Relaxed structures from a DFT study of interstitial Ge near the interface of HfO2/SiO2 on Si0.75Ge0.25(001) strained to Si

They can include metastable forms and reference structures, such as a clean host or a free molecule. Learned potentials proposed many of the starting structures, and made any amorphous part.

A periodic cell (Ge45H8Hf66O260Si200), relaxed in HSE06:
579
Lattice="10.8885 10.8885 0 -10.8885 10.8885 0 1.0626 -0.3853 38.1647" pbc="T T T"
O 2.733 8.147 0.014
Si 3.922 9.259 0.044
O -2.622 8.119 0.148
O -8.05 13.599 0.094
O 2.82 13.64 0.087
O -2.558 18.994 0.139
Si -1.45 9.238 0.24
Si 4.03 14.725 0.231
Si -1.411 20.142 0.213
Si 1.579 1.713 0.339
Si -6.833 9.374 0.301
Si 1.576 12.616 0.313
Si -6.865 14.709 0.25
Si 1.991 17.934 0.299
Si 1.812 6.879 0.416
Si -3.718 6.959 0.418
Si -3.679 17.851 0.393
Si -1.769 3.548 0.511
Si -3.408 12.669 0.51
Si 7.482 12.669 0.5
Si -1.769 14.43 0.503
Ge 2.828 10.886 1.443
Ge 5.529 8.183 1.5
Si 0.238 19.007 1.513
Si 0.146 8.077 1.578
Ge -8.083 10.919 1.565
Si 8.483 10.909 1.639
Si -5.23 13.638 1.632
Si 5.651 13.63 1.618
Si 3.046 16.369 1.643
Si 3.013 5.404 1.701
Ge -5.327 8.159 1.654
Si -2.407 10.913 1.659
Ge -2.6 16.254 1.74
Ge 0.04 2.717 1.773
Ge -2.626 5.358 1.751
Ge 0.048 13.616 1.765
Si 1.506 9.493 2.932
Ge 6.949 9.579 2.919
Si 4.259 12.205 2.895
Si -1.155 6.744 3.019
Si -9.39 9.499 2.986
Ge -3.9 9.589 2.993
Si -6.615 12.237 2.952
Ge 1.528 15.079 2.995
Si -1.094 17.653 2.955
Ge 1.511 4.139 3.056
Si -6.583 6.777 3.119
Si 4.304 6.805 3.05
Si 6.876 14.949 3.144
Si -3.996 14.967 3.14
Si -1.154 1.258 3.178
Si -1.143 12.161 3.177
Si 2.887 8.179 4.344
Ge 2.907 13.579 4.328
Ge -2.532 19.022 4.312
Si -2.571 2.687 4.426
Ge -2.536 8.13 4.386
Si -8.001 8.176 4.38
Si 0.248 10.814 4.45
Si -5.304 10.909 4.39
Si 5.574 10.898 4.353
Ge -7.98 13.572 4.391
Si -2.565 13.585 4.426
Si 0.173 16.373 4.438
Si -5.271 5.444 4.523
Si 0.158 5.469 4.462
Si 5.613 5.475 4.485
Si -10.659 10.816 4.477
Si 1.543 6.833 5.738
Si 6.941 12.223 5.734
Si -1.193 4.061 5.796
Si 4.235 4.097 5.769
Si -3.892 6.799 5.846
Si 7.011 6.81 5.808
Si -6.632 9.524 5.777
Si -1.161 9.497 5.764
Si 4.254 9.522 5.753
Si 9.698 9.489 5.753
Si -9.331 12.215 5.824
Si -3.935 12.239 5.751
Si 1.564 12.228 5.791
Si -1.181 14.964 5.778
Si 4.225 14.953 5.769
Si 1.538 17.718 5.753
Ge -2.549 10.871 7.127
Ge 8.324 10.865 7.123
Ge -5.299 13.598 7.136
Ge 5.585 13.577 7.135
Si 0.181 2.705 7.167
Si -2.512 5.444 7.183
Ge 2.879 5.462 7.152
Ge 0.163 8.127 7.164
Si -5.266 8.173 7.178
Si 5.63 8.175 7.153
Si -7.951 10.899 7.181
Si 2.94 10.906 7.157
Si 0.187 13.597 7.15
Si -2.51 16.342 7.163
Ge 2.878 16.337 7.151
Ge 0.145 19.015 7.16
Si -1.183 1.34 8.518
Ge -3.924 4.091 8.542
Si 1.517 4.086 8.542
Si -6.603 6.788 8.539
Si 4.294 6.798 8.53
Ge -9.355 9.539 8.544
Ge 1.545 9.549 8.538
Si -1.173 12.238 8.515
Ge -3.915 14.992 8.539
Si 1.515 14.969 8.542
Si -1.187 6.778 8.592
Si -3.901 9.518 8.554
Si 6.979 9.514 8.552
Si -6.619 12.245 8.578
Si 4.266 12.234 8.578
Si -1.194 17.665 8.591
Si 2.923 2.776 9.894
Si 0.185 5.428 9.946
Si 5.604 5.454 9.939
Si -2.55 8.166 9.935
Ge 2.944 8.155 9.947
Si 8.333 8.165 9.935
Si -5.219 10.901 9.926
Si 0.123 10.874 9.904
Si 5.666 10.895 9.929
Si 11.005 10.871 9.908
Ge -2.55 13.568 9.943
Ge 8.334 13.562 9.947
Si 2.922 13.66 9.893
Si 0.181 16.315 9.943
Si 5.601 16.336 9.942
Ge -7.954 8.146 9.951
Si 1.527 1.377 11.118
Si 1.529 12.264 11.122
Si -1.208 4.093 11.275
Si 4.283 4.097 11.348
Si -3.929 6.811 11.27
Si 1.541 6.789 11.321
Si 6.958 6.813 11.275
Si -6.537 9.538 11.273
Si -1.216 9.528 11.342
Si 4.353 9.538 11.281
Si 9.667 9.525 11.346
Si -1.209 14.982 11.278
Si 1.535 17.672 11.326
Si -3.909 12.213 11.391
Si 6.976 12.209 11.394
Si 4.28 14.981 11.351
Ge 0.15 2.639 12.537
Ge -7.954 10.974 12.492
Ge 2.935 10.975 12.498
Ge 0.15 13.528 12.538
Ge -2.582 5.459 12.678
Si 2.957 5.521 12.699
Ge -5.223 8.173 12.739
Si 0.185 8.165 12.671
Ge 5.666 8.173 12.746
Ge -2.583 16.348 12.681
Si 2.955 16.406 12.701
Si 0.181 19.051 12.674
Si -2.571 10.847 12.793
Si 8.315 10.845 12.797
Si -5.25 13.606 12.753
Si 5.636 13.603 12.756
Ge 1.545 4.058 13.873
Si -9.267 9.576 13.863
Si 1.622 9.576 13.866
Ge 1.543 14.945 13.878
Si -1.171 6.834 14.059
Si -6.626 12.204 14.056
Si -1.139 12.187 14.057
Si 4.263 12.204 14.063
Si 9.749 12.187 14.056
Si -3.929 14.977 14.149
Si 6.96 14.977 14.146
Si -1.173 17.721 14.064
Si 4.216 6.899 14.183
Si 4.217 17.787 14.18
Ge -3.872 9.503 14.339
Ge 7.017 9.503 14.346
Si 2.621 2.487 15.222
Si 0 5.195 15.211
Si 2.619 13.374 15.226
Si -0.002 16.082 15.214
Si 0.531 0.162 15.289
Si -2.202 2.953 15.305
Si -7.65 8.76 15.338
Si 3.238 8.759 15.34
Si 0.53 11.051 15.291
Si -2.203 13.84 15.307
Si -5.061 5.744 15.443
Si 5.826 5.745 15.446
Si -5.853 10.407 15.375
Si 5.035 10.407 15.381
Si -2.649 7.813 15.623
Si 8.237 7.812 15.628
O 1.545 1.366 15.723
O 1.544 12.254 15.728
O -1.102 4.088 15.77
O -1.103 14.975 15.774
O -3.836 6.731 15.88
O 7.051 6.729 15.885
H 0.758 5.803 16.323
H 0.757 16.691 16.326
O 3.05 3.28 16.57
O 8.152 13.08 16.648
O 3.05 14.171 16.572
O 0.293 10.236 16.698
O -2.735 13.077 16.651
O 0.295 21.125 16.698
O 2.466 8.646 16.816
H -5.612 10.836 16.783
H 5.274 10.834 16.79
O 2.469 19.536 16.814
O 5.114 5.388 16.868
O 5.119 16.273 16.866
O -1.997 8.052 17.117
O -1.999 18.941 17.12
Si 1.27 9.359 17.671
Si 1.272 20.247 17.67
Si 2.585 3.369 18.113
Si 2.586 14.26 18.115
O -4.415 14.43 18.059
O 6.471 14.423 18.065
O 1.068 3.975 18.229
O -0.849 5.906 18.168
Si -3.03 13.598 18.152
Si 7.859 13.597 18.151
O 1.068 14.865 18.231
O -0.851 16.794 18.169
Si 5.31 4.638 18.275
Si 5.313 15.527 18.275
Si -1.102 7.492 18.357
O 0.326 8.246 18.367
Si -1.101 18.381 18.359
O 0.328 19.133 18.364
O -1.663 3.465 18.628
O -1.663 14.352 18.63
O -8.225 12.782 18.74
O 2.666 12.786 18.742
O 3.823 4.2 18.78
Si -0.387 4.481 18.804
O -8.935 10.258 18.83
O 1.954 10.26 18.827
O 3.823 15.094 18.78
Si -0.388 15.369 18.805
O -3.425 12.383 19.116
O 7.473 12.376 19.111
O -4.948 5.564 19.448
O 5.935 5.563 19.451
Si -8.835 11.636 19.678
Si 2.054 11.637 19.677
O -1.87 7.744 19.791
O -1.867 18.634 19.793
O 0.553 12.145 20.049
O 0.552 1.255 20.05
O -4.226 10.075 20.135
O 6.663 10.074 20.135
O -0.173 4.707 20.376
Si -3.361 11.435 20.408
Si 7.529 11.434 20.408
O -0.175 15.596 20.377
O -1.77 11.141 20.611
O 9.118 11.141 20.622
Si -4.506 5.188 20.963
O -7.971 11.464 21.026
O 2.918 11.462 21.024
Si -4.511 16.075 20.965
Si -0.504 1.026 21.223
O -3.066 4.533 21.245
Si -0.505 11.914 21.219
O -3.07 15.422 21.245
Si -1.688 7.984 21.386
Si -1.69 18.874 21.389
Hf -4.889 8.795 21.46
Hf 5.997 8.795 21.458
O -5.613 15.052 21.603
O 5.277 15.055 21.599
O -4.51 6.66 21.662
O 6.373 6.658 21.665
O 3.248 5.763 21.84
O -0.526 8.941 21.774
O -3.824 12.101 21.794
O 7.059 12.106 21.79
O 3.246 16.655 21.834
O -0.531 19.832 21.782
Hf -1.177 4.46 21.99
O -6.733 8.233 22.041
O 4.153 8.232 22.047
Hf -1.181 15.348 21.989
O -0.856 2.411 22.064
O -0.859 13.298 22.061
O -1.57 6.572 22.231
O -3.034 8.556 22.202
O 7.85 8.555 22.202
O -1.573 17.46 22.233
O 2.851 3.152 22.337
O 1.559 7.708 22.32
O 2.853 14.042 22.331
O 1.56 18.601 22.315
Si 3.886 4.373 22.364
Si 3.886 15.265 22.357
O 0.155 0.28 22.503
Si 3.019 7.193 22.54
O 0.149 11.165 22.499
Si 3.02 18.085 22.535
O -5.469 10.259 22.741
O 5.415 10.26 22.737
Hf -7.753 11.929 22.934
Hf 3.134 11.928 22.931
O 0.388 4.804 23.315
Hf 0.7 9.239 23.294
O 0.387 15.695 23.309
Hf 0.702 20.129 23.295
O -8.289 9.964 23.448
O 2.596 9.965 23.447
Hf -3.308 6.638 23.489
Hf -3.313 17.524 23.489
Hf -4.309 11.741 23.685
Hf 6.579 11.741 23.681
O -5.998 12.828 23.732
O 4.889 12.825 23.734
O 1.589 1.823 23.889
O 1.585 12.712 23.878
O 3.842 4.602 24.018
O -4.416 5.013 23.988
O 3.841 15.495 24.01
O -4.42 15.9 23.996
Hf -0.448 1.549 24.12
O -2.033 4.868 24.111
Hf -0.452 12.436 24.113
O -2.035 15.756 24.11
O 3.352 7.215 24.211
O -5.005 7.611 24.208
O 5.88 7.61 24.211
O -2.482 12.876 24.166
O 8.408 12.874 24.165
O 3.353 18.106 24.207
Hf 1.843 3.834 24.345
Hf -6.44 9.199 24.291
Hf 4.446 9.199 24.29
Hf 1.843 14.723 24.335
O 0.574 7.835 24.827
O 0.575 18.722 24.825
Hf -0.462 6.036 24.895
O -2.158 7.44 24.947
O -0.243 10.617 24.898
O 10.646 10.618 24.902
Hf -0.462 16.926 24.888
O -2.161 18.331 24.944
O -4.663 10.16 25.058
O 6.226 10.159 25.05
Hf 5.042 5.923 25.16
O -7.17 11.224 25.231
O 3.716 11.219 25.234
Hf -3.39 14.5 25.182
Hf 7.499 14.499 25.177
Hf 5.045 16.809 25.153
O 0.122 3.068 25.43
O 0.12 13.956 25.419
O 1.38 5.49 25.617
O 1.378 16.378 25.613
O -4.314 12.573 25.687
O 6.575 12.57 25.685
Hf -6.351 13.083 25.866
Hf 4.538 13.08 25.866
O 2.716 13.898 26.049
O 2.716 3.015 26.065
O -5.304 14.901 26.106
O 5.586 14.899 26.093
Hf 2.157 7.322 26.177
O -7.174 8.778 26.188
O 3.711 8.777 26.188
Hf 2.161 18.209 26.171
O -4.186 6.273 26.495
O 6.699 6.278 26.498
O 3.758 6.037 26.68
O -2.269 9.766 26.686
O 8.616 9.77 26.684
O 3.758 16.917 26.669
O -1.091 6.005 26.773
O -1.097 16.894 26.766
Hf -2.577 7.578 26.95
Hf 8.31 7.584 26.944
Hf -4.05 10.647 26.917
Hf 6.836 10.654 26.909
O 1.466 0.779 27.028
O 1.288 9.127 27.041
Hf -0.351 10.434 26.952
Hf 10.536 10.432 26.956
O 1.468 11.664 27.025
O 1.29 20.015 27.034
O -2.899 3.758 27.07
Hf -7.86 10.477 27.074
Hf 3.03 10.472 27.078
O -2.902 14.652 27.075
O -0.949 1.46 27.21
O -0.955 12.349 27.202
Hf 0.951 2.719 27.335
Hf 0.944 13.604 27.322
O -6.197 11.805 27.513
O 4.699 11.792 27.509
O -4.377 8.832 27.729
O 6.503 8.838 27.72
Hf -4.368 4.925 28.064
Hf -4.373 15.819 28.069
O 1.939 6.906 28.228
O -0.909 7.933 28.199
O 1.952 17.793 28.225
O -0.901 18.829 28.181
O -3.624 12.036 28.342
O 7.267 12.034 28.341
O -0.496 3.921 28.367
O -0.496 14.81 28.358
O 2.247 3.81 28.498
Hf -2.011 13.395 28.536
Hf 8.88 13.394 28.538
O 2.251 14.677 28.477
O 4.919 14.577 28.636
Hf 3.388 5.49 28.666
O -2.85 6.172 28.712
O -5.978 14.597 28.658
Hf 3.39 16.361 28.653
O -2.852 17.067 28.708
Hf -0.915 5.866 28.925
Hf -0.919 16.754 28.909
O -5.662 6.407 29.009
O 5.225 6.427 29.02
O -8.099 9.72 29.033
O 2.801 9.693 29.044
O -0.259 10.332 29.03
O 10.638 10.334 29.035
Hf 0.838 8.514 29.146
Hf 0.848 19.404 29.135
Hf -5.289 12.78 29.368
Hf 5.604 12.773 29.362
O 0.945 1.885 29.53
O 0.92 12.766 29.505
Hf -5.108 8.343 29.56
Hf 5.786 8.363 29.553
O -3.584 14.357 29.57
O 7.31 14.359 29.573
O -5.476 10.498 29.815
O 5.408 10.494 29.815
O 3.733 12.399 30.049
O -7.151 12.413 30.071
O 0.201 6.946 30.289
O 0.198 17.831 30.27
Hf 2.373 3.001 30.38
O -1.616 12.765 30.426
O 9.284 12.767 30.425
Hf 2.357 13.86 30.36
O -3.492 8.216 30.537
O 7.428 8.258 30.486
O 2.899 15.996 30.533
O 2.892 5.162 30.554
Hf -7.272 10.376 30.686
Hf 3.608 10.384 30.692
Hf 0.007 11.383 30.738
Hf 10.914 11.385 30.742
O -1.319 4.658 30.926
O -1.338 15.549 30.907
O 0.917 9.371 31.046
O 0.936 20.253 31.041
O -6.462 8.492 31.063
O 4.479 8.515 31.128
O -5.019 13.377 31.413
O 5.868 13.371 31.403
Hf -2.947 14.122 31.559
Hf 7.95 14.131 31.557
O 1.94 11.767 31.738
O 1.96 0.851 31.766
O 1.092 3.704 31.845
O 1.069 14.579 31.819
Si -0.277 4.511 32.142
Si -3.144 8.404 32.102
Si 7.759 8.421 32.057
Si -0.297 15.392 32.121
O 3.548 3.437 32.215
O -3.804 4.919 32.238
O 3.522 14.276 32.213
O -3.826 15.794 32.237
Hf 0.317 7.891 32.333
O -1.678 18.743 32.327
Hf 0.308 18.76 32.3
O -1.682 7.853 32.358
O -0.994 10.989 32.437
O 9.909 10.998 32.439
O 2.419 18.105 32.422
O -3.402 9.946 32.485
O 7.504 9.957 32.456
Hf 2.554 5.248 32.64
O 2.44 7.271 32.56
Hf 2.531 16.076 32.612
Si -6.046 13.506 32.679
Si 4.834 13.474 32.663
O 0.387 5.831 32.783
O 6.561 7.576 32.843
O 3.147 9.842 32.824
O -3.061 12.591 32.795
O 7.84 12.599 32.793
O 0.369 16.703 32.772
O -4.353 7.585 32.915
O -7.65 9.85 32.868
O 4.24 11.994 33.012
Hf -6.811 7.956 33.125
Hf 4.187 8.032 33.146
Si -2.462 11.133 33.088
Si 8.437 11.139 33.078
Si 2.722 11.369 33.133
O -6.64 12.035 33.05
O 4.748 16.844 33.094
O -1.097 3.601 33.245
Si -4.495 5.938 33.245
O 4.758 6.007 33.157
Si 6.411 5.951 33.239
Si -8.135 11.368 33.156
O -1.118 14.478 33.219
O -5.457 14.21 34.027
O 5.432 14.175 34.006
O 0.28 8.731 34.131
O 0.317 19.611 34.094
O 1.883 11.698 34.431
O 1.918 0.779 34.465
O 2.474 5.215 34.606
O 2.461 16.084 34.571
O -3.67 16.75 34.646
O -3.699 5.826 34.662
O 8.28 10.947 34.699
O -2.612 10.955 34.71
Si -0.902 3.427 34.903
Si -0.905 14.32 34.88
O 3.442 18.489 34.98
O 0.623 2.878 35.248
O 3.468 7.586 35.199
O 0.619 13.788 35.222
O -1.641 7.448 35.424
O -2.094 13.392 35.42
O 8.796 13.378 35.425
O -1.238 15.799 35.415
O -1.605 18.354 35.402
O 3.482 2.52 35.5
O -1.26 4.897 35.455
O 3.483 13.399 35.48
Si -5.783 13.67 35.546
Si 5.106 13.65 35.53
Si -0.111 19.025 35.524
Si 1.952 1.942 35.601
Si -2.411 6.042 35.635
Si -0.151 8.129 35.551
Si 1.942 12.847 35.579
Si -2.376 16.95 35.61
Si 2.46 17.33 35.596
Si 2.412 6.396 35.691
Ge 4.741 9.13 35.73
Si -3.079 12.127 35.716
Si 7.81 12.114 35.709
O 6.192 12.42 35.653
O -4.69 12.451 35.663
O 0.919 6.971 35.896
O 0.958 17.868 35.871
H 3.589 10.156 36.019
O -0.091 9.178 36.818
O -5.466 14.647 36.816
O 5.438 14.63 36.791
O -0.063 20.08 36.788
O 1.828 12.159 37.035
O 1.854 1.23 37.05
O 2.699 5.731 37.148
O -3.048 5.96 37.124
O 2.846 16.744 37.065
O -3.001 16.85 37.1
O 8.101 11.644 37.216
O -2.776 11.659 37.22
H -5.114 9.569 37.266
H -0.228 14.476 37.342
H -0.213 3.605 37.36
O -6.883 7.897 37.986
